Calculated properties

- Ta$_2$Si [I4/mcm, tetragonal], vacancy on the silicon sublattice: PBEsol + dilute-defect thermodynamics with r2SCAN vibrations (remark: the same calculation in r2SCAN missed its lab check on diffusion in compounds) log10 c$_{eq}$ (per lattice site) at 400 °C, stoichiometric composition -17.3, log10 of the equilibrium defect concentration per lattice site at 400 °C with 0.2 at.% excess Si -27.1, log10 of the equilibrium defect concentration per lattice site at 400 °C with 0.2 at.% excess Ta -4.1
- Hf2Si [I4/mcm], interstitial Si, in an open site, not as a dumbbell, lowest such form found: r2SCAN + dilute-defect thermodynamics with r2SCAN vibrations (remark: not checked against measurements) log10 c$_{eq}$ (per lattice site) at 400 °C, stoichiometric composition -33.0, log10 of the equilibrium defect concentration per lattice site at 400 °C with 0.2 at.% excess Hf -49.0, log10 of the equilibrium defect concentration per lattice site at 400 °C with 0.2 at.% excess Si -21.8
- Ru$_2$Al$_3$ [I4/mmm, tetragonal], vacancy on the aluminum sublattice, Wyckoff multiplicity 2, site symmetry 4/mmm: RPBE + dilute-defect thermodynamics with r2SCAN vibrations (remark: the same calculation in r2SCAN missed its lab check on diffusion in compounds; uses lower magnetic states in which it wasn't relaxed) log10 c$_{eq}$ (per lattice site) at 400 °C, stoichiometric composition -24.0, log10 of the equilibrium defect concentration per lattice site at 400 °C with 0.2 at.% excess Al -28.4, log10 of the equilibrium defect concentration per lattice site at 400 °C with 0.2 at.% excess Ru -19.7
- Al$_2$Lu [Fd$\bar{3}$m, cubic], lutetium-on-aluminum antisite defect: r2SCAN + dilute-defect thermodynamics with r2SCAN vibrations (remark: not checked against measurements) log10 c$_{eq}$ (per lattice site) at 400 °C, stoichiometric composition -11.7, log10 of the equilibrium defect concentration per lattice site at 400 °C with 0.2 at.% excess Al -20.7, log10 of the equilibrium defect concentration per lattice site at 400 °C with 0.2 at.% excess Lu -2.7
- Al$_3$Li [Pm$\bar{3}$m, cubic], vacancy on the aluminum sublattice: RPBE + dilute-defect thermodynamics with r2SCAN vibrations (remark: the same calculation in r2SCAN missed its lab check on diffusion in compounds) log10 c$_{eq}$ (per lattice site) at 400 °C, stoichiometric composition -6.6, log10 of the equilibrium defect concentration per lattice site at 400 °C with 0.2 at.% excess Al -6.6, log10 of the equilibrium defect concentration per lattice site at 400 °C with 0.2 at.% excess Li -6.6
- CuAl2 [I4/mcm], Al on Cu's site: RPBE + dilute-defect thermodynamics with r2SCAN vibrations (remark: not checked against measurements) log10 c$_{eq}$ (per lattice site) at 400 °C, stoichiometric composition -4.0, log10 of the equilibrium defect concentration per lattice site at 400 °C with 0.2 at.% excess Al -2.7, log10 of the equilibrium defect concentration per lattice site at 400 °C with 0.2 at.% excess Cu -5.2
- Ni$_3$Si [Pm$\bar{3}$m, cubic], nickel interstitial, two Ni atoms sharing one Ni site, pair axis roughly ∥ ⟨100⟩: PBEsol + dilute-defect thermodynamics with r2SCAN vibrations (remark: not checked against measurements; uses lower magnetic states in which it wasn't relaxed) log10 c$_{eq}$ (per lattice site) at 400 °C, stoichiometric composition -23.4, log10 of the equilibrium defect concentration per lattice site at 400 °C with 0.2 at.% excess Ni -22.0, log10 of the equilibrium defect concentration per lattice site at 400 °C with 0.2 at.% excess Si -24.9
- ZrSi2 [Cmcm], Si vacancy, site of multiplicity 4 and symmetry m2m, lowest such form found: RPBE + dilute-defect thermodynamics with r2SCAN vibrations (remark: the same calculation in r2SCAN missed its lab check on diffusion in compounds) log10 c$_{eq}$ (per lattice site) at 400 °C, stoichiometric composition -7.4, log10 of the equilibrium defect concentration per lattice site at 400 °C with 0.2 at.% excess Si -9.9, log10 of the equilibrium defect concentration per lattice site at 400 °C with 0.2 at.% excess Zr -2.2
- Al$_3$Zr [I4/mmm, tetragonal], zirconium-on-aluminum antisite defect, Al3Zr-type (D0_23) structure, site symmetry -4m2, multiplicity 4: RPBE + dilute-defect thermodynamics with r2SCAN vibrations (remark: not checked against measurements) log10 c$_{eq}$ (per lattice site) at 400 °C, stoichiometric composition -12.7, log10 of the equilibrium defect concentration per lattice site at 400 °C with 0.2 at.% excess Al -22.3, log10 of the equilibrium defect concentration per lattice site at 400 °C with 0.2 at.% excess Zr -4.9
- ZrSi [Cmcm, orthorhombic], vacancy on the zirconium sublattice: r2SCAN + dilute-defect thermodynamics with r2SCAN vibrations (remark: this method missed its lab check on diffusion in compounds) log10 c$_{eq}$ (per lattice site) at 400 °C, stoichiometric composition -16.5, log10 of the equilibrium defect concentration per lattice site at 400 °C with 0.2 at.% excess Si -6.6, log10 of the equilibrium defect concentration per lattice site at 400 °C with 0.2 at.% excess Zr -30.6
- ScAl [Pm$\bar{3}$m, cubic], scandium-on-aluminum antisite defect: RPBE + dilute-defect thermodynamics with r2SCAN vibrations (remark: not checked against measurements) log10 c$_{eq}$ (per lattice site) at 400 °C, stoichiometric composition -5.3, log10 of the equilibrium defect concentration per lattice site at 400 °C with 0.2 at.% excess Al -8.2, log10 of the equilibrium defect concentration per lattice site at 400 °C with 0.2 at.% excess Sc -2.7
- Al$_3$Hf [I4/mmm, tetragonal], hafnium interstitial, D0_22 phase, most stable open-site configuration found, dumbbells excluded: RPBE + dilute-defect thermodynamics with r2SCAN vibrations (remark: not checked against measurements) log10 c$_{eq}$ (per lattice site) at 400 °C, stoichiometric composition -25.7, log10 of the equilibrium defect concentration per lattice site at 400 °C with 0.2 at.% excess Al -33.5, log10 of the equilibrium defect concentration per lattice site at 400 °C with 0.2 at.% excess Hf -21.6
- NiSi$_2$ [Fm$\bar{3}$m, cubic], Si_Ni antisite paired with an Ni interstitial, energetically most favorable configuration among those sampled: r2SCAN + dilute-defect thermodynamics with r2SCAN vibrations (remark: not checked against measurements; which defect holds an off-stoichiometry is unsure) log10 c$_{eq}$ (per lattice site) at 400 °C, stoichiometric composition -22.5, log10 of the equilibrium defect concentration per lattice site at 400 °C with 0.2 at.% excess Ni -24.0, log10 of the equilibrium defect concentration per lattice site at 400 °C with 0.2 at.% excess Si -21.4
- CuAl [C2/m], Al on Cu's site, site of multiplicity 2 and symmetry 2/m, cell with β = 125°: PBEsol + dilute-defect thermodynamics with r2SCAN vibrations (remark: not checked against measurements) log10 c$_{eq}$ (per lattice site) at 400 °C, stoichiometric composition -4.4, log10 of the equilibrium defect concentration per lattice site at 400 °C with 0.2 at.% excess Al -3.2, log10 of the equilibrium defect concentration per lattice site at 400 °C with 0.2 at.% excess Cu -5.3
- Cu$_2$Al$_3$ [P$\bar{3}$m1, trigonal], vacancy on the copper sublattice: RPBE + dilute-defect thermodynamics with r2SCAN vibrations (remark: the same calculation in r2SCAN missed its lab check on diffusion in compounds) log10 c$_{eq}$ (per lattice site) at 400 °C, stoichiometric composition -1.4, log10 of the equilibrium defect concentration per lattice site at 400 °C with 0.2 at.% excess Al -1.4, log10 of the equilibrium defect concentration per lattice site at 400 °C with 0.2 at.% excess Cu -1.5
- TiSi2 [Cmcm], Ti vacancy: RPBE + dilute-defect thermodynamics with r2SCAN vibrations (remark: the same calculation in r2SCAN missed its lab check on diffusion in compounds) log10 c$_{eq}$ (per lattice site) at 400 °C, stoichiometric composition -6.1, log10 of the equilibrium defect concentration per lattice site at 400 °C with 0.2 at.% excess Si -2.5, log10 of the equilibrium defect concentration per lattice site at 400 °C with 0.2 at.% excess Ti -13.3